Computed values

| crystal | case | theory | remark | result |
|---|---|---|---|---|
| amorphous InGaZnO4 | O atom (bonded to 1 In, 1 Ga and 1 Zn; 3.98 Å from the defect) at an O vacancy holding one H (charge -1; as H on metal; the missing O was bonded to 1 In, 1 Ga and 1 Zn; nearest metals Ga at 1.4 Å, In at 1.7 Å, Zn at 2.2 Å, Zn at 3.3 Å and In at 3.5 Å) | HSE06 on r²SCAN geometries | such values missed their lab check; a learned potential made the glass; metals trap two of the electrons, and in HSE06 such forms are almost never as stable as charge +1 | quadrupole coupling C_Q of ¹⁷O 5.95 MHz |
| amorphous SiO2 with 4.1 OH per nm² | etch step (*O)2SiF2 + HF(g) + H2O(g) → (*O)SiF3 + *OH + H2O(g) (HF breaking the Si-O back bond, with H2O as the proton's relay), at a site where one Si atom starts bonded to F at 1.58, F at 1.58, O at 1.59, O at 1.61 Å, 1.45 nm² cell | r²SCAN+rVV10 | this method missed its lab check on barriers; one patch of a glass that a learned potential made; one site of one small amorphous model; the reference surface relaxed to a lower form; the surface is metastable, as it has a lower form | activation barrier (from the adsorbed state) 0.62 eV; transition-state energy (relative to the separated reactants) -0.67 eV; reverse barrier (from an intermediate) 0.70 eV |
| Si(111), with one H on each top Si atom | band of the antisymmetric Mo-O stretch of O bonded to Mo (one mode per cell) at the reacting site after the step Si-H* + MoO2Cl2 → Si-MoO2Cl* + HCl, 1.2 nm² cell | r²SCAN+rVV10 | the product may have lower forms | mean length of the stretching bonds 1.687 Å; Cartesian force constant between the bond's two atoms (along the bond) 48.7 eV/Å² |
| clean (0001) surface of ruthenium | reaction SiH2(NEt2)2 → SiH(NEt2)2* + H* (SiH2(NEt2)2 = bis(diethylamino)silane) at a full inhibitor layer of (dimethylamino)trimethylsilane (bound by SiMe3(NMe2) → SiC5H14N* + ½ H2; 1.9 per nm²), surface cell area 1.57 nm², p = 10 Pa | transition-state theory on r²SCAN+rVV10 | not checked against measurements; from a constrained structure, not a true saddle; the inhibitors move aside, over an unknown barrier; the rate leaves out the wait in a deeper state, so may be far too fast; the top may be a constrained point on the way into the layer; with estimated vibrations | Arrhenius activation energy of the reaction from the adsorbed state (250 °C) 0.66 eV; log10 of the prefactor of the reaction from the adsorbed state in s⁻¹ (250 °C) 12.1; log10 of the rate constant of the reaction from the adsorbed state in s⁻¹ (250 °C) 5.7; log10 of the reverse rate constant in s⁻¹ (250 °C) -6.7; log10 of the reaction probability per collision (250 °C) -9.0 |
| the reaction SiH2F* → SiH2* + F* on Mo(110) | - | rev-vdW-DF2 | not checked against measurements | reaction energy (each species adsorbed separately) 0.15 eV |
| reaction Ti(N(CH3)2)2Cl2* + H* → Ti(N(CH3)2)Cl2* + HN(CH3)2* on N/Ti-terminated TiN(100) | - | harmonic transition-state theory on RPBE//rev-vdW-DF2 | the saddle is only one stage's, and another may be higher; DFT didn't follow the whole path | log10 of the forward rate constant in s⁻¹ (200 °C, per site at unit coverages) 2.4; log10 of the forward rate constant in s⁻¹ (300 °C, per site at unit coverages) 4.4; log10 of the forward rate constant in s⁻¹ (400 °C, per site at unit coverages) 5.9; log10 of the backward rate constant in s⁻¹ (300 °C, per site at unit coverages) 3.9 |